Relaxed structures from a DFT study of In on Hf's site near the interface of amorphous HfO2 on amorphous InGaZnO4

They can include metastable forms and reference structures, such as a clean host or a free molecule. Learned potentials proposed many of the starting structures, and made any amorphous part.

A periodic cell (Ga20Hf39In21O160Zn20, charge +1), relaxed in HSE06:
260
Lattice="11 0 0 0 11 0 0 0 26.3517" pbc="T T T"
O 7.895 1.036 0.032
O 6.089 8.406 0.108
In 1.734 9.316 0.274
O 5.186 0.085 0.472
O 4.425 5.725 0.461
Ga 0.889 4.349 0.736
O 3.455 8.279 0.683
In 9.503 2.188 0.876
O 10.396 5.615 0.897
Zn 5.244 2.022 1.017
O 0.201 7.988 1.134
O 7.665 9.789 1.51
Zn 6.989 7.511 1.618
O 7.2 5.435 1.705
In 4.839 9.581 1.829
In 1.879 1.053 1.93
In 9.706 9.582 1.87
O 0.743 10.314 1.854
O 0.823 2.885 2.026
O 1.863 5.41 1.967
Zn 7.284 0.6 2.057
O 3.66 2.148 2.205
Ga 9.012 5.52 2.237
In 3.644 6.617 2.227
O 6.644 2.434 2.35
O 8.8 7.465 2.31
Ga 0.651 6.779 2.473
O 9.264 0.886 2.638
O 9.249 3.672 2.633
O 5.361 7.768 2.783
O 3.193 10.448 2.827
Zn 2.93 3.773 2.894
Zn 6.189 4.221 2.911
O 1.975 7.849 3.123
O 5.85 10.863 3.381
O 4.49 4.891 3.454
O 10.463 5.936 3.64
Ga 1.609 9.632 3.577
Zn 4.221 0.928 3.717
Zn 8.152 2.47 3.845
In 0.098 3.858 3.807
O 10.3 9.314 3.925
O 1.202 0.626 4.1
O 7.652 6.017 4.545
In 9.108 7.621 4.512
In 10.174 0.387 4.593
O 1.985 4.037 4.585
In 5.79 7.215 4.749
Ga 6.829 10.398 4.837
O 3.679 6.861 4.924
O 6.758 3.299 5.019
O 7.28 8.672 4.974
O 8.155 0.692 5.225
O 10.177 2.65 5.192
O 3.717 1.702 5.397
O 2.038 9.456 5.429
In 3.626 4.862 5.526
Ga 7.234 4.835 5.888
Zn 5.406 2.183 6.045
In 1.989 0.635 6.089
Ga 2.977 8.037 6.099
O 5.951 0.105 6.309
O 5.609 5.632 6.296
O 9.891 7.513 6.458
O 10.932 10.744 6.495
O 4.718 8.509 6.697
Zn 0.363 8.798 6.763
Ga 10.585 3.052 6.945
Ga 7.691 0.99 7.078
O 0.024 4.768 7.417
O 8.282 4.913 7.407
O 1.798 7.429 7.351
O 3.26 4.498 7.537
Ga 4.837 10.178 7.45
O 0.952 1.926 7.592
Ga 9.724 6.1 7.568
O 6.419 2.259 7.694
Zn 5.487 6.99 7.701
O 3.096 10.737 7.707
O 9.141 2.179 7.766
Zn 1.709 5.605 8.031
O 8.402 10.601 8.053
In 10.342 0.376 8.417
O 7.099 7.32 8.688
O 0.559 9.523 8.845
In 7.72 3.465 8.907
O 5.689 10.439 9.026
Zn 1.969 2.266 9.157
Ga 4.147 4.545 9.223
O 4.408 6.46 9.209
O 10.169 6.683 9.319
In 7.481 9.229 9.25
Ga 2.33 10.027 9.256
Zn 5.406 1.387 9.468
O 3.862 2.706 9.581
O 6.016 4.512 9.988
O 2.31 5.405 10.072
Ga 10.838 8.331 10.074
O 3.555 8.932 10.06
O 2.078 0.489 10.282
O 7.082 1.976 10.28
O 10.03 0.898 10.37
In 6.198 6.647 10.511
Ga 3.059 7.146 10.503
O 8.893 3.975 10.607
O 9.206 9.028 10.572
Ga 9.491 5.707 10.734
O 1.25 2.768 10.921
O 1.31 7.884 11.112
O 6.414 8.799 11.083
Ga 4.836 9.834 11.179
O 4.921 0.669 11.325
In 8.273 0.72 11.35
Zn 0.573 0.616 11.559
In 3.278 1.867 11.598
Ga 1.602 4.42 11.563
O 8.044 6.45 11.572
Zn 6.69 3.379 11.671
O 10.884 5.226 11.843
O 4.421 6.743 11.809
O 3.339 3.942 12.206
In 9.778 3.267 12.454
In 8.447 8.478 12.471
O 0.211 9.971 12.601
Ga 4.356 5.27 12.846
O 7.852 2.212 12.886
O 4.21 9.447 12.89
Ga 0.966 8.355 12.993
O 7.956 10.53 12.962
O 10.631 1.55 13.13
O 6.069 4.529 13.15
O 2.427 1.054 13.305
O 10.263 7.512 13.274
O 0.961 3.93 13.583
Zn 7.566 5.827 13.568
O 1.882 6.708 13.573
O 7.181 7.653 13.846
Zn 5.531 8.455 13.752
O 9.16 4.711 13.927
Zn 10.118 10.738 13.927
Hf 0.095 5.775 13.975
Zn 3.105 10.389 14.127
Hf 1.22 2.136 14.509
Hf 7.261 0.985 14.568
O 4.257 5.626 14.662
O 1.794 8.892 14.76
O 5.497 2.239 14.891
Hf 3.028 7.238 15.32
O 8.791 10.893 15.342
Hf 5.483 4.193 15.358
O 4.717 8.297 15.517
O 0.486 0.382 15.582
O 10.632 2.829 15.69
O 5.932 10.858 15.695
O 8.127 2.341 15.818
O 2.735 2.623 15.761
O 7.107 5.128 15.917
O 10.438 5.869 15.867
Hf 9.129 4.226 16.013
O 2.046 5.579 16.124
O 3.136 10.825 16.05
Hf 4.434 1.27 16.413
Hf 9.793 1.176 16.54
O 7.676 7.989 16.837
Hf 1.29 9.809 16.755
Hf 6.023 9.136 16.995
O 4.612 3.834 17.116
O 10.809 8.252 17.12
O 2.402 7.915 17.169
Hf 2.367 3.916 17.346
Hf 0.699 6.453 17.497
O 0.414 4.294 17.696
O 8.721 4.814 17.838
Hf 7.053 6.195 17.931
O 10.283 10.614 17.857
O 5.659 1.444 18.009
O 5.303 7.445 17.977
Hf 9.081 8.815 18.15
O 3.267 1.966 18.307
O 9.641 2.163 18.286
O 7.499 10.155 18.277
O 1.818 2.136 18.421
O 2.13 10.246 18.447
O 4.922 9.919 18.599
O 2.484 5.457 18.741
Hf 3.593 8.367 19.044
O 6.154 4.928 19.104
Hf 5.319 3.167 19.166
Hf 10.065 3.931 19.246
O 8.218 7.21 19.18
O 10.729 6.079 19.318
Hf 6.299 0.167 19.739
In 9.788 0.578 19.716
O 1.674 7.814 19.747
Hf 2.681 0.625 19.892
O 10.033 8.763 19.999
O 6.929 2.385 20.12
O 4.616 1.248 20.44
O 8.739 4.819 20.473
Hf 1.504 5.834 20.456
O 0.655 0.224 20.654
O 0.645 4.01 20.657
O 4.274 7.416 20.679
O 3.114 9.807 20.659
O 8.133 10.995 20.736
O 4.349 3.871 20.803
O 9.714 2.393 20.868
Hf 9.325 6.734 20.893
Hf 0.767 9.113 21.088
O 2.365 2.014 21.417
O 6.01 9.895 21.459
Hf 7.694 3.503 21.644
Hf 4.638 5.691 21.815
O 0.211 7.027 21.798
Hf 0.462 2.306 21.905
O 7.951 7.816 21.857
O 6.577 5.213 22.146
O 2.546 5.887 22.142
Hf 4.227 9.194 22.327
Hf 4.206 2.313 22.357
Hf 7.946 9.764 22.366
O 2.113 8.688 22.63
O 10.121 9.567 22.555
O 6.239 2.431 22.825
O 4.058 0.194 22.86
O 9 5.629 22.856
O 5.117 7.364 23.135
O 8.714 2.937 23.308
O 4.186 4.251 23.28
O 0.628 0.844 23.464
O 0.441 3.428 23.548
Hf 7.299 6.695 23.532
Hf 1.539 6.995 23.539
O 8.529 0.114 23.965
O 7.295 8.743 24.092
O 3.291 2.085 24.314
Hf 9.703 4.436 24.384
Hf 10.408 10.445 24.38
O 4.004 9.246 24.526
O 6.129 0.321 24.572
Hf 7.306 2.017 24.579
O 0.109 6.036 24.646
O 2.984 6.344 24.753
Hf 4.133 0.227 24.9
O 5.928 5.818 24.873
O 0.628 8.641 24.913
Hf 1.224 2.058 25.026
Hf 4.021 4.357 25.252
O 8.515 6.31 25.252
Hf 4.627 7.41 25.357
O 5.585 3.067 25.743
O 8.272 3.581 25.671
Hf 7.291 10.021 25.769
O 10.794 0.817 25.916
Hf 10.151 7.29 25.889
O 9.312 9.259 25.879
O 10.772 3.342 25.951
O 2.286 3.679 26.04
O 2.378 0.371 26.127
Zn 6.896 4.839 26.253

A periodic cell (Ga40Hf79In41O320Zn40, charge +1), relaxed in HSE06:
520
Lattice="11 11 0 -11 11 0 0 0 26.3517" pbc="T T T"
O -3.084 12.028 0.026
O -4.915 8.421 0.095
O 6.084 8.396 0.119
O 7.893 12.071 0.055
In 1.734 9.312 0.243
In -9.261 9.323 0.273
O 4.409 5.705 0.44
O 4.406 16.747 0.445
O -5.818 11.106 0.482
O 5.209 11.066 0.461
Ga 0.889 4.336 0.712
O -7.542 8.291 0.68
O 3.453 8.27 0.66
Ga 0.894 15.34 0.737
In -1.446 2.153 0.895
O -0.586 5.616 0.879
In -1.477 13.17 0.877
O -0.603 16.6 0.892
Zn -5.758 13.038 1.015
Zn 5.254 13.01 1.003
O 0.199 7.982 1.112
O 0.214 18.978 1.146
O -3.308 9.779 1.491
O 7.664 9.796 1.527
Zn -4.001 7.507 1.59
Zn 6.984 7.483 1.615
O -3.79 5.428 1.669
O -3.802 16.418 1.72
In -6.145 9.579 1.815
In 4.849 9.565 1.822
O 0.758 10.298 1.846
In -1.276 9.549 1.86
O -10.249 10.307 1.864
In -9.106 12.049 1.921
In 1.893 12.038 1.926
In -1.293 20.565 1.881
O 0.787 2.854 1.994
O 1.864 5.376 1.966
Zn -3.71 11.589 2.042
O 0.827 13.87 2.02
O 1.866 16.401 1.974
Zn 7.288 11.604 2.079
Ga -1.979 5.515 2.215
In 3.65 6.6 2.195
O 3.668 13.136 2.2
O -7.339 13.157 2.208
Ga -1.983 16.508 2.235
In 3.652 17.619 2.221
O -2.201 7.451 2.319
O -2.201 18.452 2.301
Ga 0.656 6.764 2.447
O -4.354 13.423 2.351
O 6.627 13.424 2.375
Ga 0.665 17.777 2.487
O -1.753 3.669 2.623
O -1.731 11.883 2.641
O -1.738 14.665 2.637
O 9.27 11.879 2.658
O -5.624 7.763 2.772
O 5.356 7.75 2.785
O 3.21 10.435 2.822
O -7.787 10.452 2.822
Zn 2.954 3.783 2.901
Zn 2.952 14.765 2.893
Zn -4.796 15.206 2.946
Zn 6.199 15.226 2.879
O 1.987 7.825 3.1
O 1.993 18.846 3.129
O 5.859 10.847 3.397
O -5.129 10.852 3.377
O 4.508 15.891 3.446
O 4.505 4.895 3.473
O -0.523 5.924 3.625
Ga -9.359 9.635 3.578
Ga 1.631 9.61 3.568
O -0.529 16.932 3.641
Zn -6.753 11.93 3.71
Zn 4.239 11.923 3.714
In 0.107 3.847 3.79
Zn -2.83 13.45 3.838
In 0.115 14.852 3.805
O -0.684 9.296 3.919
Zn 8.157 13.469 3.85
O -0.71 20.301 3.933
O -9.781 11.614 4.104
O 1.223 11.607 4.094
O -3.334 5.993 4.537
In -1.877 7.599 4.511
O -3.342 17.003 4.549
In -1.893 18.608 4.52
O 1.992 4.018 4.585
In -0.805 11.372 4.585
In 10.188 11.375 4.6
O 2.006 15.031 4.582
In -5.19 7.199 4.738
In 5.785 7.19 4.752
Ga -4.151 10.385 4.834
Ga 6.835 10.381 4.854
O 3.701 17.856 4.92
O 3.678 6.849 4.953
O -3.703 8.658 4.972
O 7.275 8.65 4.982
O -4.22 14.29 5.016
O 6.778 14.275 5.044
O -0.804 2.643 5.187
O -2.823 11.678 5.225
O 8.17 11.669 5.24
O -0.792 13.637 5.19
O -8.93 9.449 5.428
O 2.052 9.432 5.424
O -7.256 12.699 5.395
O 3.737 12.686 5.4
In 3.622 4.852 5.546
In 3.646 15.858 5.529
Ga -3.748 4.82 5.892
Ga -3.749 15.823 5.899
Ga -7.993 8.03 6.104
Ga 2.992 8.029 6.132
In -8.982 11.624 6.091
In 2.01 11.613 6.085
Zn -5.566 13.169 6.052
Zn 5.423 13.163 6.065
O -5.367 5.63 6.295
O -5.026 11.093 6.307
O 5.969 11.084 6.336
O -5.376 16.615 6.31
O -1.093 7.493 6.459
O -0.05 10.738 6.487
O -1.091 18.499 6.462
O -0.043 21.728 6.495
O -6.254 8.493 6.706
O 4.736 8.486 6.729
Zn 0.37 8.789 6.755
Zn 0.387 19.78 6.765
Ga -0.382 3.042 6.94
Ga -0.382 14.039 6.943
Ga -3.279 11.972 7.08
Ga 7.718 11.98 7.09
O 1.82 18.415 7.345
O 0.052 4.755 7.424
O -2.695 4.899 7.409
O 1.805 7.426 7.377
O 0.053 15.755 7.417
O -2.688 15.894 7.408
Ga -6.132 10.163 7.456
Ga 4.856 10.156 7.479
O 3.293 15.502 7.54
O 0.987 1.917 7.589
O 3.273 4.507 7.562
Ga -1.254 6.084 7.58
O 0.981 12.91 7.593
Ga -1.25 17.086 7.577
Zn -5.47 6.978 7.713
Zn 5.516 6.967 7.728
O -7.872 10.724 7.707
O 3.112 10.711 7.704
O -4.544 13.245 7.697
O 6.451 13.248 7.708
O -1.825 2.167 7.765
O -1.827 13.165 7.764
Zn 1.736 16.595 8.044
Zn 1.723 5.609 8.081
O -2.567 10.583 8.052
O 8.425 10.591 8.071
In -0.632 11.371 8.42
In 10.375 11.36 8.413
O -3.857 7.304 8.699
O 7.14 7.295 8.698
O 0.562 9.517 8.825
O 0.597 20.512 8.843
In -3.23 3.462 8.924
In -3.235 14.448 8.919
O -5.272 10.429 9.025
O 5.71 10.421 9.058
Zn 1.992 2.273 9.163
Ga 4.178 4.534 9.245
Ga 2.338 9.989 9.248
Zn 2.009 13.241 9.154
Ga 4.174 15.541 9.24
O 4.46 17.452 9.224
O 4.465 6.435 9.26
O -0.795 6.648 9.331
In -3.484 9.215 9.264
In 7.523 9.202 9.265
Ga -8.634 10.02 9.262
O -0.781 17.664 9.322
Zn -5.547 12.378 9.47
Zn 5.456 12.403 9.466
O -7.099 13.694 9.574
O 3.898 13.695 9.561
Ga -0.144 8.311 10.048
O 3.592 8.901 10.014
O -4.932 15.484 9.992
O 6.061 15.501 10.008
O 2.348 5.408 10.107
O -7.405 8.927 10.064
O 2.365 16.387 10.076
Ga -0.116 19.317 10.074
O -8.883 11.488 10.28
O 2.11 11.457 10.275
O -3.868 12.958 10.291
O 7.132 12.976 10.283
O -0.947 11.883 10.379
O 10.081 11.886 10.36
In -4.738 6.63 10.537
In 6.268 6.606 10.54
Ga 3.108 7.137 10.546
Ga 3.112 18.134 10.514
O -2.057 3.958 10.636
O -1.764 8.998 10.584
O -2.041 14.961 10.604
O -1.751 20.005 10.574
Ga -1.448 5.687 10.783
Ga -1.44 16.693 10.757
O 1.306 2.775 10.935
O 1.312 13.746 10.927
O 1.339 7.902 11.07
O -4.547 8.791 11.091
O 6.44 8.776 11.084
Ga 4.874 9.852 11.096
O 1.359 18.868 11.102
Ga -6.124 9.825 11.183
O -6.036 11.661 11.321
O 4.974 11.681 11.315
In 8.331 11.732 11.348
In -2.701 11.686 11.373
Zn 0.612 0.617 11.553
Ga 1.632 4.429 11.617
O -2.9 6.429 11.61
Zn 0.606 11.577 11.553
In 3.319 12.85 11.591
In -7.679 12.866 11.588
Ga 1.666 15.398 11.582
O -2.886 17.434 11.594
Zn -4.278 14.363 11.686
Zn 6.757 14.397 11.69
O -6.524 6.735 11.824
O -0.074 5.223 11.917
O 4.493 6.732 11.874
O -0.04 16.213 11.853
O 3.384 3.932 12.206
O 3.426 14.928 12.176
In -1.192 14.24 12.449
In -1.171 3.283 12.526
In -2.477 8.428 12.508
In -2.487 19.464 12.488
O 0.226 9.944 12.596
O 0.26 20.952 12.572
O 4.193 9.438 12.785
Ga 4.399 5.229 12.899
O -6.738 9.436 12.894
O -3.139 13.176 12.907
O 7.897 13.202 12.888
Ga 4.419 16.256 12.857
Ga 0.984 8.317 12.951
O -2.959 10.492 12.99
O 8.038 10.528 12.951
Ga 1.015 19.338 12.985
O -0.302 1.545 13.141
O -0.333 12.528 13.125
O -4.877 15.529 13.14
O 6.129 15.528 13.192
O 2.476 12.019 13.294
O -8.463 12.056 13.326
O -0.674 18.487 13.291
O 1.956 6.701 13.44
O -0.674 7.482 13.361
Zn 5.487 8.304 13.504
O 1.01 3.904 13.621
O 1.076 14.912 13.576
O 1.947 17.703 13.551
Zn -3.335 5.795 13.729
Zn -5.426 8.413 13.734
Zn -3.331 16.828 13.668
O 7.191 7.671 13.822
O -3.774 7.627 13.867
Zn -0.885 10.71 13.913
Zn 10.179 10.726 13.911
O -1.7 15.658 13.92
O -1.745 4.654 14.029
Hf 0.168 16.738 13.999
Hf 0.176 5.753 14.147
Zn 3.154 10.342 14.093
Zn -7.805 10.381 14.156
Hf 1.309 2.111 14.509
Hf 1.255 13.102 14.48
Hf -3.703 12 14.625
Hf 7.323 11.976 14.567
O 4.242 5.527 14.734
O 1.806 8.862 14.739
O 4.265 16.597 14.674
O 1.835 19.879 14.753
O 5.548 13.226 14.924
O -5.475 13.264 15.057
Hf 2.97 7.162 15.247
O 4.704 8.226 15.342
O 8.838 10.847 15.339
Hf 3.049 18.225 15.313
O -2.174 10.898 15.37
Hf -5.34 15.241 15.396
Hf 5.511 15.185 15.377
O -6.26 8.27 15.498
O -10.459 11.329 15.515
O 0.538 11.34 15.586
O -3.66 16.209 15.645
O -5.024 10.838 15.716
O 5.987 10.849 15.712
O -0.275 13.816 15.693
O -0.217 2.748 15.79
O 1.629 5.714 15.803
O 8.227 13.317 15.76
O -2.791 13.357 15.812
O 2.764 13.575 15.759
O -3.879 5.125 15.943
O -0.821 5.978 15.945
O -8.255 13.635 15.886
O -0.584 16.924 15.871
O 3.231 10.746 16.026
O -7.818 10.827 16.062
Hf -1.802 15.256 16.076
O 1.979 16.561 16.071
Hf -1.779 4.187 16.181
Hf 4.459 12.253 16.412
Hf 9.838 12.104 16.542
Hf -6.505 12.232 16.545
Hf -1.14 12.172 16.543
Hf 1.335 9.746 16.714
Hf -9.706 9.801 16.729
Hf 5.857 9.027 16.781
O -3.33 7.94 16.854
O 7.551 8.069 16.921
Hf -4.962 9.115 16.991
O 2.433 7.855 17.133
O -0.156 8.263 17.139
O 4.57 14.864 17.124
O -0.207 19.252 17.119
O 2.403 18.902 17.161
Hf 2.288 14.891 17.293
O -5.562 15.26 17.335
Hf 0.623 6.401 17.451
Hf 0.687 17.473 17.493
Hf 1.891 3.376 17.598
O 0.023 4.277 17.591
O 0.287 15.319 17.658
O 10.449 10.603 17.816
O 5.153 7.372 17.897
O -0.733 10.604 17.877
O -2.491 15.733 17.885
O -2.489 4.641 17.963
Hf -3.989 6.164 17.962
O -5.729 7.493 18.01
O -5.103 12.463 18.02
O 5.633 12.466 18.026
Hf -4.184 17.101 18.135
Hf -1.941 19.783 18.136
Hf -1.922 8.78 18.153
O -1.628 1.996 18.296
O -3.502 10.083 18.306
O 3.212 12.983 18.306
O -7.457 13.249 18.278
O -1.333 13.169 18.284
O 2.221 10.212 18.4
O -8.822 10.272 18.401
O 1.756 13.125 18.394
O 5.117 9.869 18.536
O -6.1 10.017 18.522
O 7.946 10.446 18.539
O 2.217 5.177 18.568
O 2.385 16.412 18.704
O 1.101 2.026 18.762
Hf 3.587 8.417 19.013
Hf -7.443 8.479 19.029
O -4.978 5.003 19.195
O -2.788 7.155 19.183
Hf -5.695 14.196 19.16
Hf 5.248 14.202 19.167
O -2.841 18.209 19.193
Hf -1.038 3.779 19.298
O -0.328 6.015 19.323
Hf -1.006 14.943 19.252
O -0.34 17.119 19.3
O 1.709 7.732 19.709
Hf -4.698 11.215 19.695
Hf 9.683 11.439 19.651
In -1.209 11.577 19.712
Hf -8.385 11.823 19.702
O -5.062 16.245 19.674
O 1.632 18.841 19.697
Hf 6.322 11.208 19.773
Hf 2.646 11.628 19.888
O -0.965 8.701 19.991
O -1.022 19.966 19.985
O 6.863 13.427 20.133
O -4.081 13.475 20.15
Hf 1.468 5.748 20.402
O -6.391 12.27 20.385
O 4.584 12.253 20.431
Hf 1.45 16.863 20.436
O -2.281 4.737 20.534
O -2.299 15.838 20.5
O 4.326 7.511 20.648
O 3.13 9.819 20.624
O -7.976 9.908 20.638
O -10.48 11.185 20.643
O 0.657 11.165 20.617
O -6.792 7.498 20.675
O -2.873 11.022 20.727
O 0.588 15.05 20.653
O -1.255 2.203 20.754
O 0.529 4.003 20.75
O -6.786 14.814 20.774
O 4.29 14.872 20.823
Hf -1.679 6.677 20.888
O 8.127 11.153 20.927
O -1.303 13.399 20.866
Hf -1.72 17.732 20.918
Hf 0.758 9.062 21.057
Hf 0.8 20.155 21.067
O -5 9.896 21.445
O 6.017 9.905 21.437
O -8.664 12.952 21.416
O 2.316 13.022 21.403
Hf 4.754 5.664 21.593
Hf -3.452 3.544 21.679
Hf -3.309 14.504 21.695
O 0.221 6.968 21.767
O -3.042 7.811 21.842
Hf 4.588 16.742 21.789
O 0.179 18.066 21.762
Hf 0.438 2.204 21.863
Hf 0.43 13.349 21.92
O -3.078 18.822 21.874
O 2.617 5.905 22.018
O 2.505 16.911 22.114
O -4.482 5.249 22.156
Hf -6.813 9.248 22.279
Hf 4.248 9.151 22.286
Hf -3.079 9.759 22.331
Hf -6.803 13.316 22.32
O -4.4 16.169 22.268
Hf 7.938 9.772 22.413
Hf 4.156 13.323 22.357
O -0.858 9.549 22.524
O 2.123 8.656 22.584
O 2.087 19.71 22.627
O -0.92 20.55 22.596
O 4.046 11.186 22.839
O -4.755 13.407 22.833
O -2.037 5.632 22.858
O -6.926 11.22 22.859
O 6.178 13.447 22.871
O -1.986 16.643 22.866
O 5.151 7.349 23.093
O -5.924 7.385 23.114
O -2.294 2.907 23.214
O 4.222 4.256 23.207
O -2.259 13.923 23.339
O 4.146 15.284 23.273
O 0.607 11.867 23.443
O 0.638 0.795 23.47
O 0.414 3.36 23.524
Hf -3.715 6.721 23.535
Hf 1.585 6.94 23.457
Hf 1.515 18.015 23.532
O 0.45 14.46 23.554
Hf -3.719 17.694 23.557
O -2.467 11.09 23.943
O 8.529 11.127 24.018
O -3.729 8.751 24.068
O 7.285 8.757 24.125
Hf -1.28 4.401 24.314
Hf -0.586 10.428 24.346
O -7.705 13.114 24.307
O 3.276 13.078 24.3
Hf 10.412 10.427 24.399
Hf -1.308 15.451 24.411
O 4.013 9.228 24.497
O -7.016 9.273 24.516
O 0.125 6.008 24.584
O -4.858 11.315 24.583
O 6.131 11.32 24.567
Hf -3.694 13.016 24.59
Hf 7.336 12.995 24.557
O 0.102 17.049 24.65
O 3.003 6.309 24.706
O 2.96 17.379 24.74
O -5.088 5.843 24.864
O 0.65 8.628 24.878
Hf -6.855 11.245 24.896
Hf 4.135 11.209 24.866
O -5.073 16.82 24.895
O 0.625 19.642 24.925
Hf 1.221 2.058 25.008
Hf 1.223 13.052 25.019
Hf 4.017 4.341 25.167
O -2.489 6.364 25.244
Hf 4.02 15.373 25.247
Hf -6.392 7.437 25.334
Hf 4.623 7.396 25.34
O -2.484 17.309 25.265
O -2.744 3.606 25.564
Hf -3.683 10.013 25.749
O -5.411 14.061 25.728
O -2.738 14.588 25.687
Hf -0.816 7.274 25.836
O -1.671 9.244 25.84
Hf 7.278 10.032 25.797
O 5.571 14.089 25.759
O -0.196 0.811 25.929
O -0.249 3.337 25.933
O -0.191 11.797 25.902
Hf -0.853 18.289 25.908
O -1.69 20.256 25.911
O 2.271 3.689 25.997
O -0.228 14.33 25.951
O 2.285 14.682 26.031
O -8.614 11.378 26.126
O 2.393 11.364 26.113
Zn -4.101 4.838 26.215
Zn -4.146 15.811 26.278
